1L-Ga2S3 (α-In2Se3 type), ε_biaxial = -2%, optimised from a polar initial guess, 4-coordinated metal side down and 6-coordinated side up; r2SCAN+rVV10 (remark: not checked against measurements); lattice parameter a: 3.521 Å; thickness d (outermost atomic plane to outermost atomic plane): 5.98 Å; height of the middle anion above the metals' mean: 0.315 Å; OOP 2D polarization (positive when pointing up): -14.62 pC/m; vacuum-to-vacuum electrostatic potential step (top minus bottom): -1.651 V; mean in-plane 2D stress (positive if tensile): -3.54 N/m
cubic gallium arsenide, P-on-Ga substitution, charge 0, atom: As with 1 P at 2.35 Å and 3 Ga at 2.48 to 2.50 Å, 2.4 Å from the defect; r2SCAN ΔSCF (remark: such values missed their lab check; metastable, as the same atoms form a lower defect; one k-point can split like atoms by about 0.3 eV); E_B(As 3d) − E_B(As 3d, perfect crystal): 0.37 eV; As 3d initial-state CLS vs. defect-free bulk: 0.48 eV; final-state term of the As 3d CLS (referenced to the defect-free bulk): -0.11 eV
gas-phase electron-impact dissociative ionization SnH2(PH3) + e⁻ → H⁺ + SnH(PH3) + 2e⁻; PBE0-D3(BJ)//ωB97X-D3(BJ) (remark: not checked against measurements); thermochemical threshold at 0 K: 16.20 eV
a-InGaZnO (In:Ga:Zn = 2:1:3), O atom (bonded to 2 In and 1 Zn; 2.09 Å from the defect) at interstitial H (charge -1; as a hydroxyl; nearest metals Zn at 2.5 Å, Zn at 2.5 Å, Zn at 2.6 Å, In at 2.7 Å and In at 2.7 Å); r2SCAN (remark: not checked against measurements; a learned potential made the glass; metals trap two of the electrons, and in HSE06 such forms are almost never as stable as charge +1; includes a lasting rearrangement of the glass; without the cell's charged background, about 0.2 eV higher per unit of positive charge; with the core hole its sign may differ); initial-state O 1s core-level binding energy shift relative to the O average in the defect-free film: -0.25 eV; defect-induced initial-state shift in the O 1s binding energy of the same atom: -0.08 eV
O_i at the (101) twin boundary in TiSi2 (C54), solute coverage 1.24 nm⁻², axes a < b < c; RPBE (remark: not checked against measurements); ΔE_seg, most stable site, referenced to the like site in bulk TiSi2 (negative for binding): -0.39 eV
aqueous cleavage of the Si-N bond of Si(NH2)3-NHSiH3 (a cluster model of silicon nitride) by NH2OH (by its O), associative pathway, 3 additional explicit waters, etchant concentration 1 mol/L; ωB97M-V/SMD//B3LYP-D4 (remark: this method missed its lab check; in ωB97M-V/SMD it lies below a neighboring minimum, so is no barrier from that side); G_rel of the 2nd TS (H transfer, 25 °C, reference: reactants at infinite separation): 49.7 kJ mol⁻¹
Cl_i in a-In-Zn-O (In:Zn = 2:1), charge -1, as a chloride ion, with Cl bonded to In at 2.60 Å, In at 2.81 Å, In at 2.86 Å, In at 2.86 Å; r2SCAN (remark: a learned potential made the glass); highest harmonic wavenumber of the defect with the host atoms frozen: 232 cm^-1; atoms-in-molecules (AIM) charge on that chlorine atom: -0.70 e
bare (110) face of NiAl, surface Ni atom (bonded to 6 Al and 3 Ni, and to S of the adsorbate; 0.1 Å below the adsorbate-free surface's top heavy atom) beside intact adsorbed SO2, 1.08 nm⁻² coverage; r2SCAN on r2SCAN+rVV10 geometries; Q_Bader of Ni (ground state): -1.45 e; atoms-in-molecules (AIM) charge on Ni with the core vacancy present and its charge counted: -0.76 e
ruthenium aluminide (RuAl) [Pm-3m], Ga-on-Ru substitution; PBEsol (remark: not checked against measurements); formation energy above that of the most favorable Ga site, at the Ru-rich extreme where the formation energy of a native defect falls to zero: 1.88 eV; formation energy above that of the most favorable Ga site, at the Al-rich extreme where the formation energy of a native defect falls to zero: 0.00 eV; ΔE_f relative to the most stable Ga site (midpoint chemical potentials): 0.75 eV
gas-phase negative ion formation via e⁻ + CrO2Cl → CrOCl + O⁻; ωB97M-V//ωB97X-D3(BJ) (remark: not checked against measurements; unsure, as CCSD(T) disagrees); thermochemical threshold at 0 K: 2.70 eV
amorphous InGaZnO4 capped with amorphous Al2O3, Zn atom (bonded to 4 O at 1.90 to 2.12 Å; 3.5 Å into the amorphous InGaZnO4 from the interface) in a stack; r2SCAN ΔSCF on HSE06 geometries (remark: atoms' shifts narrowly missed their lab check; one small model of the interface); ΔE_B(Zn 2p) referenced to the average line position inside the a-InGaZnO4 layer: -0.30 eV
an O vacancy in amorphous InGaZnO4 of low density (5.53 g/cm³), 168-atom sample no. 3; r2SCAN (remark: a learned potential made the glass; not checked against measurements; corrected for the glass's own relaxation); minimax barrier for long-range diffusion starting at the lowest-energy site, charge state +2: 1.19 eV